{"compound": "bare Ta(110)", "system": "inhibitor layer of aniline (bound by aniline → C6H6N* + ½ H2), 1.23 nm² cell, 0.8 molecules per nm²", "method": "r2SCAN+rVV10", "work function (WF) [eV]": 4.08}
{"compound": "bare Mo(110)", "system": "inhibitor layer of hexanethiol (bound by HexSH → C6H13S* + ½ H2), 1.54 nm² cell, 0.7 molecules per nm²", "method": "r2SCAN+rVV10", "work function (WF) [eV]": 3.95}